1. the second transition state in the aqueous cleavage of the Sc-O bond of ScCl2(H2O)-OSc(OH)2(H2O) (a cluster model of Sc2O3) by H3PO4, 3 further explicit waters, etchant at 1 mol/L, a path on which the metal first binds the new group; at this point: H transfer: ωB97M-V/SMD//B3LYP-D4 bond order (Wiberg) of the Sc–O linkage to the departing fragment 0.24, IAO net charge q(Sc) of the central atom 1.15 e, net atomic charge of the leaving O from IAO population analysis -0.73 e